{"compound": "CuPt-ordered AlGaAs₂ (11-20) surface", "space_group": "R3m, #160", "system": "slab thickness = 8.0 Å", "method": "RPBE+D3", "remark": "doubtful: it includes the strain energy of another functional's geometry", "γ_surf [J/m^2]": 0.84}
{"compound": "CoCu (100) surface", "space_group": "C2/m, #12", "system": "slab thickness = 4.0 Å", "method": "PET-OMat-S (machine-learned potential)", "γ_surf [J/m^2]": 1.71}
{"compound": "YbTlSSe (11-20) surface", "space_group": "R3m, #160", "system": "slab thickness = 4.2 Å", "method": "DFT (PBE)", "γ_surf [J/m^2]": 0.41}
{"compound": "CuPt-ordered InAlP₂ (11-20) surface", "space_group": "R3m, #160", "system": "slab thickness = 8.1 Å", "method": "WC", "remark": "doubtful: it includes the strain energy of another functional's geometry", "γ_surf [J/m^2]": 0.78}
{"compound": "NaI (110) surface", "space_group": "Fm-3m, #225", "system": "slab thickness = 9.1 Å", "method": "DFT (PBE)", "remark": "doubtful: it includes the strain energy of another functional's geometry", "γ_surf [J/m^2]": 0.18}
{"compound": "Pt", "space_group": "Fm-3m", "system": "(001) surface, 11.9 Å film", "method": "DFT (LDA)", "remark": "doubtful: it includes the strain energy of another functional's geometry", "γ_surf [J/m^2]": 2.49, "measured": "Pt (Fm-3m): mean surface energy = 2.28 J/m² (polycrystal)"}
{"compound": "In₂Ga₃As₅ (100) surface", "space_group": "C2, #5", "system": "slab thickness = 4.6 Å", "method": "DFT (PBEsol)", "γ_surf [J/m^2]": 0.92}
{"compound": "tetragonal scheelite BiVO₄ (001) surface", "system": "slab thickness = 5.8 Å", "method": "PET-OMat-S (machine-learned potential)", "γ_surf [J/m^2]": 0.29}
{"compound": "SeS (001) surface", "space_group": "P4/mmm, #123", "system": "slab thickness = 13.7 Å", "method": "DFT (LDA)", "γ_surf [J/m^2]": 0.25}
{"compound": "CdZn₂SSe₂ (010) surface", "space_group": "Cm, #8", "system": "slab thickness = 6.1 Å", "method": "MACE-MPA-0 (machine-learned potential)", "γ_surf [J/m^2]": 0.32}
{"compound": "L12 ScIn₃ (111) surface", "system": "slab thickness = 5.1 Å", "method": "MACE-MPA-0 (machine-learned potential)", "γ_surf [J/m^2]": 0.64}
{"compound": "Pt₂S₂SeTe (010) surface", "space_group": "Cm, #8", "system": "slab thickness = 3.8 Å", "method": "DFT (r2SCAN)", "remark": "doubtful: it includes the strain energy of another functional's geometry", "γ_surf [J/m^2]": 0.59}
{"compound": "Mn₃Ir (0001) surface", "space_group": "P6₃/mmc, #194", "system": "slab thickness = 4.0 Å", "method": "DFT (PBE)", "remark": "doubtful: it includes the strain energy of another functional's geometry", "γ_surf [J/m^2]": 2.51}
{"compound": "PbSnTe2", "space_group": "R-3m", "system": "(11-20) surface, 4.5 Å film", "method": "DFT (LDA)", "γ_surf [J/m^2]": 0.33}
{"compound": "Ni₂In₃ (0001) surface", "space_group": "P-3m1, #164", "system": "slab thickness = 5.4 Å", "method": "DFT (PBE)", "γ_surf [J/m^2]": 0.91}
{"compound": "ZrCoBi (110) surface", "space_group": "F-43m, #216", "system": "slab thickness = 8.8 Å", "method": "PET-OMat-S (machine-learned potential)", "γ_surf [J/m^2]": 1.36}
{"compound": "breithauptite (NiSb)", "system": "(11-20) facet, slab thickness = 5.9 Å", "method": "r2SCAN+rVV10", "remark": "doubtful: it includes the strain energy of another functional's geometry", "γ_surf [J/m^2]": 1.33}
{"compound": "CuSe2", "space_group": "Pnnm", "system": "(010) surface, 12.5 Å film", "method": "PBE+D3(BJ)", "remark": "doubtful: it includes the strain energy of another functional's geometry", "γ_surf [J/m^2]": 0.55}
{"compound": "PdSi (001) surface", "space_group": "P2₁3, #198", "system": "slab thickness = 4.9 Å", "method": "MACE-MPA-0 (machine-learned potential)", "γ_surf [J/m^2]": 0.66}
{"compound": "PtPdMg2", "space_group": "C2/m", "system": "(010) surface, 7.5 Å film", "method": "PET-MAD-S 1.6 (machine-learned potential)", "γ_surf [J/m^2]": 1.31}
{"compound": "Cr", "space_group": "Im-3m", "system": "(001) surface, 8.5 Å film", "method": "MEAM (force field)", "γ_surf [J/m^2]": 2.35, "measured": "Cr (Im-3m): mean surface energy = 2.3 J/m² (solid-vapor, at the melting point)"}
{"compound": "Sr₂CN₂Cl₂ (100) surface", "space_group": "C2/m, #12", "system": "slab thickness = 9.5 Å", "method": "DFT (PBEsol)", "γ_surf [J/m^2]": 0.72}
{"compound": "WRuO4", "space_group": "Cmmm", "system": "(010) surface, 13.7 Å film", "method": "DFT (PBEsol)", "γ_surf [J/m^2]": 1.16}
{"compound": "LiBC", "space_group": "P63/mmc", "system": "(11-20) surface, 6.9 Å film", "method": "DFT (LDA)", "remark": "doubtful: it includes the strain energy of another functional's geometry", "γ_surf [J/m^2]": 3.14}
{"compound": "Y₄SeSTe₄ (100) surface", "space_group": "Imm2, #44", "system": "slab thickness = 8.9 Å", "method": "DFT (LDA)", "γ_surf [J/m^2]": 0.72}
{"compound": "dhcp K (10-10) surface", "system": "slab thickness = 12.2 Å", "method": "DFT (r2SCAN)", "remark": "doubtful: it includes the strain energy of another functional's geometry", "γ_surf [J/m^2]": 0.12, "measured": "K (bcc, Im-3m): mean surface energy = 0.149 J/m²"}
{"compound": "Nb₄C₃ (11-20) surface", "space_group": "R-3m, #166", "system": "slab thickness = 4.7 Å", "method": "PET-OMAD-S (machine-learned potential)", "γ_surf [J/m^2]": 3.17}
{"compound": "hcp Zn (10-10) surface", "space_group": "P6₃/mmc, #194", "system": "slab thickness = 11.4 Å", "method": "PET-OMat-S (machine-learned potential)", "γ_surf [J/m^2]": 0.54, "measured": "Zn (P63/mmc): mean surface energy = 0.83 J/m² (at melting point)"}
{"compound": "PbSi₄Ge₅ (100) surface", "space_group": "I-4m2, #119", "system": "slab thickness = 8.1 Å", "method": "PET-OMat-S (machine-learned potential)", "remark": "doubtful: the cells may differ in a second way, such as a distortion that only some of them made, so their differences needn't come from the stated change", "γ_surf [J/m^2]": 0.78}
{"compound": "orthorhombic ZnGeN₂ (010) surface", "space_group": "Pna2₁, #33", "system": "slab thickness = 13.0 Å", "method": "DFT (PBEsol)", "remark": "doubtful: it includes the strain energy of another functional's geometry", "γ_surf [J/m^2]": 1.77}
{"compound": "Cd₃SSeTe (11-20) surface", "space_group": "P3m1, #156", "system": "slab thickness = 8.8 Å", "method": "PET-MAD-S 1.6+D3(BJ) (machine-learned potential)", "γ_surf [J/m^2]": 0.41}
{"compound": "ZnSnO₃ (001) surface", "space_group": "C2/m, #12", "system": "slab thickness = 17.4 Å", "method": "MACE-MPA-0 (machine-learned potential)", "γ_surf [J/m^2]": 0.61}